Crystal	Space group	Theory	Result	experimental value
sodium yttrium tin chloride (NaYSn$_{2}$Cl$_{8}$)	P2/m, No. 10	r2SCAN+rVV10 shifted to the HSE06 gap	index of refraction at 589 nm along a principal axis tilted 36° from a 1.99; refractive index n$_{b}$ at 589 nm 2.00; n(589 nm) at 37° from c 2.01	-
Cs2BeCrS4	Fddd	r2SCAN+rVV10 shifted to the HSE06 gap	refractive index for 589 nm light polarised parallel to the a-axis 2.40; refractive index n$_{b}$ at 589 nm 2.14; refractive index n$_{c}$ at 589 nm 2.15	-
thortveitite (Sc$_{2}$Si$_{2}$O$_{7}$)	C2/m, No. 12	r2SCAN shifted to the HSE06 gap	refractive index n$_{c}$ at 589 nm 1.74; refractive index n$_{b}$ at 589 nm 1.79; index of refraction for 589 nm light polarized perpendicular to the bc-plane 1.80	refractive index 1.809 (thortveitite, single crystal, at 589 nm, greatest principal value), refractive index 1.803 (at 589 nm, greatest principal value)
RbAlSe$_{2}$O$_{8}$	P$\bar{3}$, No. 147	r2SCAN shifted to the HSE06 gap	ordinary index n$_{o}$ at 589 nm (E ⊥ c) 1.67; refractive index n$_{c}$ at 589 nm 1.65	-
potassium neodymium dysprosium oxide (K$_{3}$NdDy$_{2}$O$_{6}$)	C2/m, No. 12	r2SCAN shifted to the HSE06 gap	RI (λ = 589 nm, ⊥ ab plane) 1.79; refractive index for 589 nm light polarised parallel to the a-axis 1.87; refractive index n$_{b}$ at 589 nm 1.88	-
Zr2Te4O11Br2	P-1	r2SCAN+rVV10 shifted to the HSE06 gap	principal refractive index at 589 nm (27° from b) 2.09; index of refraction at 589 nm along a principal axis tilted 41° from a 2.20; index of refraction at 589 nm along a principal axis tilted 53° from a 2.35	-
MgSrBaSi$_{2}$O$_{7}$	P2$_{1}$, No. 4	r2SCAN shifted to the HSE06 gap	refractive index n$_{b}$ at 589 nm 1.66; refractive index n$_{c}$ at 589 nm 1.66; refractive index for 589 nm light polarised parallel to the a-axis 1.67	-
potassium aluminum tungsten oxide (KAlW$_{2}$O$_{8}$)	P$\bar{3}$m1, No. 164	r2SCAN shifted to the HSE06 gap	ordinary index n$_{o}$ at 589 nm (E ⊥ c) 1.80; refractive index n$_{c}$ at 589 nm 1.85	-
HfBiSbO$_{6}$	P$\bar{3}$1c, No. 163	r2SCAN shifted to the HSE06 gap	ordinary index n$_{o}$ at 589 nm (E ⊥ c) 2.19; refractive index n$_{c}$ at 589 nm 2.14	-
strontium titanium nitride (Sr$_{7}$TiN$_{6}$)	Pbcn, No. 60	r2SCAN shifted to the HSE06 gap	refractive index for 589 nm light polarised parallel to the a-axis 2.58; refractive index n$_{b}$ at 589 nm 2.55; refractive index n$_{c}$ at 589 nm 2.61	-
Gd2NF3	Ibam	r2SCAN shifted to the HSE06 gap	refractive index for 589 nm light polarised parallel to the a-axis 1.91; refractive index n$_{b}$ at 589 nm 1.89; refractive index n$_{c}$ at 589 nm 1.96	-
copper scandium chromium oxide (Cu$_{2}$ScCrO$_{4}$)	P$\bar{3}$m1, No. 164	r2SCAN+U shifted to the HSE06 gap	ordinary index n$_{o}$ at 589 nm (E ⊥ c) 2.48; refractive index n$_{c}$ at 589 nm 2.25	-
Zn$_{2}$PAt	I$\bar{4}$2d, No. 122	r2SCAN+rVV10 shifted to the HSE06 gap	ordinary index n$_{o}$ at 589 nm (E ⊥ c) 3.00; refractive index n$_{c}$ at 589 nm 2.89	-
C$_{16}$H$_{13}$FN$_{2}$O$_{6}$	P2$_{1}$, No. 4	r2SCAN+rVV10 shifted to the HSE06 gap	n(589 nm) at 42° from c 1.64; refractive index n$_{b}$ at 589 nm 1.78; index of refraction at 589 nm along a principal axis tilted 29° from a 1.86	-
copper aluminum selenide (CuAl$_{3}$Se$_{5}$)	P1, No. 1	r2SCAN shifted to the HSE06 gap	n(589 nm) at 48° from c 2.55; index of refraction at 589 nm along a principal axis tilted 16° from a 2.57; n(589 nm) at 52° from c 2.59	-
barium yttrium copper telluride (BaYCuTe$_{3}$)	P2$_{1}$/m, No. 11	r2SCAN+rVV10 shifted to the HSE06 gap	index of refraction at 589 nm along a principal axis tilted 37° from a 2.98; refractive index n$_{b}$ at 589 nm 3.17; n(589 nm) at 52° from c 3.26	-
silver copper chromium fluoride (AgCuCrF$_{6}$)	C2/c, No. 15	r2SCAN+U shifted to the HSE06 gap	n(589 nm) at 44° from c 1.57; refractive index n$_{b}$ at 589 nm 1.66; index of refraction at 589 nm along a principal axis tilted 45° from a 1.68	-
K3InF4	Pmn21	r2SCAN shifted to the HSE06 gap	refractive index for 589 nm light polarised parallel to the a-axis 1.67; refractive index n$_{b}$ at 589 nm 1.68; refractive index n$_{c}$ at 589 nm 1.65	-
K$_{3}$NaSe$_{2}$O$_{6}$	P$\bar{3}$m1, No. 164	r2SCAN shifted to the HSE06 gap	ordinary index n$_{o}$ at 589 nm (E ⊥ c) 1.72; refractive index n$_{c}$ at 589 nm 1.60	-
silver palladium bromide (AgPdBr$_{4}$)	C2/c, No. 15	r2SCAN+rVV10 shifted to the HSE06 gap	n(589 nm) at 15° from c 1.77; index of refraction at 589 nm along a principal axis tilted 48° from a 2.72; refractive index n$_{b}$ at 589 nm 3.02	-
scandium selenide (Sc$_{2}$Se$_{3}$)	Immm, No. 71	r2SCAN shifted to the HSE06 gap	refractive index for 589 nm light polarised parallel to the a-axis 3.49; refractive index n$_{b}$ at 589 nm 3.16; refractive index n$_{c}$ at 589 nm 3.27	-
C$_{11}$H$_{21}$O$_{2}$P	P$\bar{1}$, No. 2	r2SCAN+rVV10 shifted to the HSE06 gap	n(589 nm) at 34° from c 1.59; index of refraction at 589 nm along a principal axis tilted 45° from a 1.65; principal refractive index at 589 nm (51° from b) 1.72	-
barium calcium chromium oxide (Ba$_{2}$CaCr$_{2}$O$_{6}$)	I4/mmm, No. 139	r2SCAN+U shifted to the HSE06 gap	ordinary index n$_{o}$ at 589 nm (E ⊥ c) 2.46; refractive index n$_{c}$ at 589 nm 2.08	-
K3LiNiO4	C2/c	r2SCAN+U shifted to the HSE06 gap	index of refraction at 589 nm along a principal axis tilted 49° from a 1.20; n(589 nm) at 34° from c 1.58; refractive index n$_{b}$ at 589 nm 1.89	-
AgNa$_{2}$P$_{2}$O$_{7}$	C2/c, No. 15	r2SCAN shifted to the HSE06 gap	refractive index at 589 nm for light polarized almost perpendicular to the bc plane 1.83; refractive index n$_{b}$ at 589 nm 1.90; n(589 nm) at 8° from c 1.94	-
lithium barium protactinium fluoride (Li$_{2}$BaPaF$_{8}$)	I$\bar{4}$, No. 82	r2SCAN shifted to the HSE06 gap	ordinary index n$_{o}$ at 589 nm (E ⊥ c) 1.49; refractive index n$_{c}$ at 589 nm 1.51	-
C$_{17}$H$_{12}$FNO	P$\bar{1}$, No. 2	r2SCAN+rVV10 shifted to the HSE06 gap	principal refractive index at 589 nm (43° from b) 1.69; index of refraction at 589 nm along a principal axis tilted 32° from a 2.02; n(589 nm) at 51° from c 2.14	-
C20H16Br2CuN8O8	P-1	r2SCAN+rVV10 shifted to the HSE06 gap	principal refractive index at 589 nm (40° from b) 1.53; index of refraction at 589 nm along a principal axis tilted 28° from a 1.88; n(589 nm) at 22° from c 2.08	-
lanthanum europium sulfide (La$_{2}$EuS$_{4}$)	I$\bar{4}$2d, No. 122	r2SCAN shifted to the HSE06 gap	ordinary index n$_{o}$ at 589 nm (E ⊥ c) 3.03; refractive index n$_{c}$ at 589 nm 3.23	-
cadmium titanium oxide (CdTiO$_{3}$)	Pmc2$_{1}$, No. 26	r2SCAN shifted to the HSE06 gap	refractive index for 589 nm light polarised parallel to the a-axis 2.43; refractive index n$_{b}$ at 589 nm 2.44; refractive index n$_{c}$ at 589 nm 2.42	-
Na$_{3}$ThC$_{4}$O$_{12}$	R32, No. 155	r2SCAN shifted to the HSE06 gap	ordinary index n$_{o}$ at 589 nm (E ⊥ c) 2.42; refractive index n$_{c}$ at 589 nm 1.52	-
Cs5AuO2(CO3)	Pmm2	r2SCAN+rVV10 shifted to the HSE06 gap	refractive index for 589 nm light polarised parallel to the a-axis 1.69; refractive index n$_{b}$ at 589 nm 1.85; refractive index n$_{c}$ at 589 nm 1.74	-